First-principles data

formula & space group & theory & remark & σ/τ at zero doping and T = 600 K [×10¹⁸ per Ω m s] & σ/τ at zero doping and T = 900 K [×10¹⁸ per Ω m s] \\
\hline
orthorhombic Ba$_2$MgAsP & Cmc2$_1$ & r2SCAN + SOC & The undoped crystal's own electrons and holes change the coefficient by 10 μV/K or more up to 10¹⁸ per cm³ at 900 K, and the second set's often at heavier doping and lower temperature too. Those values hang on the gap, and on giving electrons and holes the same relaxation time. r2SCAN usually makes a gap too narrow. HSE06 gives these bands a gap of 1.37 eV & 9.1e-05 & 0.0060 \\
orthorhombic CuSSrTe2Y & Cmcm, orthorhombic & HSE06 + SOC & - & 0.00013 & 0.0074 \\